Calculated properties

When Be2BO3H in R-3c (-1.5% biaxial strain in the (0001) plane) is calculated with HSE06, the conduction-band effective mass is 1.23 mₑ. When Pt₈Sn in I4/mmm, tetragonal is calculated with r²SCAN, the E_form is -0.17 eV/atom.